Computed values

Crystal	Symmetry	System	Theory	Remark	d(Be–O) to the closest O atom [Å]	k$_{stretch}$(Be–O) for the nearest O [eV/Å²]	d(Be–O) for the 2nd closest O atom [Å]	Bond-stretching force constant between beryllium and its 2nd closest oxygen atom [eV/Å²]	Distance from Be to each of its 3rd to 4th closest O neighbors [Å]	Be–O stretching force constant for the 3rd to 4th nearest O atoms [eV/Å²]
indium gallium zinc oxide (ZnInGaO$_{4}$)	R3m	Be$_{\mathrm{Ga}}$, ordered structure, -1 charge state	hybrid DFT (HSE06)	its small supercell probably lowers the symmetry	1.61	6.8	1.75	0.1	1.76	-0.2